DFT results

With r²SCAN, we obtain for a FeCo5Ni2(100) slab in I4/mmm, No. 139 (8.7 Å thick) a theoretical band gap of 0.00 eV. Calculations on Mg2CdZnS4 in Cm, No. 8 with r²SCAN yield a theoretical band gap of 2.70 eV. Calculations on a CaAuZn3(110) slab in Cmcm, No. 63 (10.2 Å thick) with HSE yield a theoretical band gap of 0.00 eV. With HSE, we obtain for the (001) surface of WTiO4 in P21 (15.2 Å film) a theoretical band gap of 0.66 eV.